Calculated properties

crystal; case; functional; remark; result
CoCp2 adsorbed on bare β-Ga2O3(010); coverage 0.73 per nm², intact; RPBE-D3//r²SCAN+rVV10; "not checked against measurements; the surface is metastable, as it has a lower form; at best metastable, as a reacted form is lower in r2SCAN+rVV10"; binding energy to the surface (negative if bound) -1.32 eV
Al(CH3)Cl2 on the Al-terminated (10-11) surface of Ni2Al3; -; rev-vdW-DF2; this method missed its lab check; "ΔE_ads (negative for stable adsorption) -2.36 eV; formation energy (reference phases: Al(s), CH4(g), HCl(g), H2(g)) -3.90 eV"
MoCl4 adsorbed on Mo(321) precovered with 7.2 Cl per nm²; 1.11 nm² cell; rev-vdW-DF2; "this method missed its lab check on clean surfaces; the layer rearranges into a higher form than its reference, and a lower one may exist; an adsorbed state may be short-lived; it may split as it lands"; "ΔE_ads (negative for stable adsorption) -3.32 eV; change in E_ads with respect to the pristine surface (positive = less strongly bound) 2.65 eV"
SiH2I2 on Co/Si-terminated CoSi(100) in the presence of preadsorbed CO (3.4 × 10¹⁴ cm⁻²); surface cell area 1.17 nm²; r²SCAN+rVV10//rev-vdW-DF2; "the same calculation in rev-vdW-DF2 missed its lab check on clean surfaces; an adsorbed state may be short-lived; the slab's lower magnetic state isn't used"; ΔE_ads (negative for stable adsorption) -2.61 eV